DFT results

We ran PBEsol with the coupling to phonons on BaPt (space group P6_3/mmc) and found that its γ is 1.18 mJ/(mol K²).
We ran PBEsol on LiSr2Pd2 (space group Immm) and found that its lowest principal resistivity ρ_min at 300 K (phonon scattering only) is 7.51 μΩ·cm, its electrical resistivity anisotropy ratio (max/min) is 1.96, its resistivity due to phonon scattering at 77 K, calculated with Ziman's formula is 2.22 μΩ·cm, its phonon-limited TCR at 300 K is 0.351 % per K, its electron mean free time in the Drude model at 300 K is 24.1 fs and its PBEsol plasma energy is 4.29 eV.